DFT results

* initially uncovered monoclinic-phase HfO$_{2}$ ($\bar{1}$11) facet following adsorption of 3.1 HCl per square nanometre, reaction HCl(g) → HCl(surface, split or whole), 1.31 nm² cell: HSE06//r2SCAN+rVV10 (remark: not checked against measurements; a rebuilt layer, which a real surface needn't reach) cumulative average reaction energy up to this coverage, starting from zero -1.68 eV, coverage-averaged reaction energy, 1.5 nm⁻² → this coverage -1.53 eV
* reconstructed hydroxylated (0001) surface of hexagonal La$_{2}$O$_{3}$ with 10.0 of its OH groups per nm² replaced by bromine, reaction OH(surface) + 1/2 Br2(g) → Br(surface) + 1/2 O2(g) + 1/2 H2(g), 1.20 nm² cell: rev-vdW-DF2//r2SCAN+rVV10 (remark: not checked against measurements; a rebuilt layer, which a real surface needn't reach) cumulative average reaction energy up to this coverage, starting from zero 1.26 eV
* Mo(110) surface carrying 14.3 adsorbed chlorine atoms per nm², with no termination before adsorption, reaction 1/2 Cl2(g) → Cl(surface), 0.84 nm² cell: rev-vdW-DF2//r2SCAN+rVV10 (remark: r2SCAN+rVV10 missed its lab check; a rebuilt layer, which a real surface needn't reach) cumulative average reaction energy up to this coverage, starting from zero -2.07 eV, coverage-averaged reaction energy, 10.7 nm⁻² → this coverage -0.78 eV
* F-covered GaN(10$\bar{1}$0) at a coverage of 2.0 F atoms/nm², starting from the clean surface, reaction 1/2 F2(g) → F(surface), 0.99 nm² cell: rev-vdW-DF2//r2SCAN+rVV10 (remark: not checked against measurements) cumulative average reaction energy up to this coverage, starting from zero -2.68 eV
* originally clean (10$\bar{1}$0) surface of β-Si$_{3}$N$_{4}$ after replacement of 2 N with 3 O per site at a site density of 0.8 nm⁻², reaction 2 N(surface) + 3/2 O2(g) → 3 O(surface) + N2(g), 1.32 nm² cell: HSE06//r2SCAN+rVV10 (remark: not checked against measurements; a rebuilt layer, which a real surface needn't reach) cumulative average reaction energy up to this coverage, starting from zero -12.61 eV
* Cu(111) surface carrying 4.6 adsorbed oxygen atoms per nm², with no termination before adsorption, reaction 1/2 O2(g) → O(surface), 0.66 nm² cell: r2SCAN+rVV10 (remark: this method missed its lab check) cumulative average reaction energy up to this coverage, starting from zero -1.89 eV, coverage-averaged reaction energy, 1.5 nm⁻² → this coverage -1.90 eV
* Ni(110) surface carrying 2.9 adsorbed hydrogen atoms per nm², with no termination before adsorption, reaction 1/2 H2(g) → H(surface), 0.68 nm² cell: r2SCAN+rVV10 (remark: this method missed its lab check; its electronic state is in doubt) cumulative average reaction energy up to this coverage, starting from zero -0.50 eV, coverage-averaged reaction energy, 1.5 nm⁻² → this coverage -0.51 eV
* Al(111) surface carrying 3.6 adsorbed iodine atoms per nm², with no termination before adsorption, reaction I(g) → I(surface), 0.83 nm² cell: rev-vdW-DF2//r2SCAN+rVV10 (remark: r2SCAN+rVV10 missed its lab check) cumulative average reaction energy up to this coverage, starting from zero -2.52 eV
* initially clean monoclinic ZrO$_{2}$($\bar{1}$11) with 6.8 O per nm² each replaced by 2 Br, reaction O(surface) + 2 HBr(g) → 2 Br(surface) + H2O(g), 1.33 nm² cell: HSE06//r2SCAN+rVV10 (remark: not checked against measurements; a rebuilt layer, which a real surface needn't reach) cumulative average reaction energy up to this coverage, starting from zero -0.48 eV, coverage-averaged reaction energy, 5.3 nm⁻² → this coverage 0.33 eV
* fluorinated ZnO(0001) (wurtzite, starting from 5.6 bridging F/nm², 0.9 O/nm² removed, 2 F added per removed O), reaction O(surface) + 2 HF(g) → 2 F(surface) + H2O(g), 1.08 nm² cell: HSE06//r2SCAN+rVV10 (remark: not checked against measurements; a rebuilt layer, which a real surface needn't reach; the polar slab has an unscreened field) cumulative average reaction energy up to this coverage, starting from zero -1.70 eV
* W(110) surface carrying 10.6 adsorbed chlorine atoms per nm², with no termination before adsorption, reaction Cl(g) → Cl(surface), 0.85 nm² cell: rev-vdW-DF2//r2SCAN+rVV10 (remark: r2SCAN+rVV10 missed its lab check) cumulative average reaction energy up to this coverage, starting from zero -3.84 eV
* monolayer MoS$_{2}$ with 2.9 × 10¹⁴ cm⁻² of adsorbed oxygen, reaction 1/2 O2(g) → O(surface), 1.40 nm² cell: rev-vdW-DF2//r2SCAN+rVV10 (remark: not checked against measurements; this coverage is unstable against its neighbours, or a lower structure was missed) cumulative average reaction energy up to this coverage, starting from zero -0.52 eV, coverage-averaged reaction energy, 0.7 nm⁻² → this coverage -0.51 eV